Simulation summary

Compound; System; Method; Remark; E_seg relative to a substitutional site in bulk Al3Sc (negative if bound) [eV]
Mo_Al at the Σ5 (310)[001] STGB in L1₂ Al3Sc; solute swapped for an Al atom 2.5 Å from the plane of the boundary, one per 1.06 nm² of boundary area; DFT-r2SCAN; not checked against measurements; -1.03
Co substituting for Sc at the Al3Sc(111)/Ti-terminated TiN(111) coincidence interface; Sc-site substitutional solute 2.9 Å off the interface plane, 1 solute per 0.87 nm², 1:4 surface-cell ratio, 0° in-plane rotation, TiN under -3.4% and -3.4% strain; DFT-r2SCAN; "not checked against measurements; an idealized interface, with no sites tried inside the TiN"; -0.01
Co-for-Al substitution at the CSL interface of Al3Sc(111) and WC-type TaN(0001) (Ta-terminated); Al-site substitutional solute 3.6 Å off the interface plane, 1 solute per 0.87 nm², 1:4 surface-cell ratio, 0° in-plane rotation, TaN under -1.6% and -1.6% strain; DFT-r2SCAN; "not checked against measurements; an idealized interface, with no sites tried inside the TaN"; 0.35